rev-vdW-DF2 gives the band of the Mo-O stretch of O bonded to Mo and Si (mixed with the Si-O stretch of O bonded to Mo and Si; one mode per cell) at the reacting site before the step O-MoCl4* + SiH4 → O-MoHCl3* + SiH3Cl (earlier: MoCl5 binds at O-H and loses Cl as HCl) on α-cristobalite SiO2(101) with a single-silanol density of 4.9 nm⁻² (1.6 nm² supercell) (remark: such values missed their lab check in r2SCAN+rVV10) a harmonic wavenumber of 928 cm-1.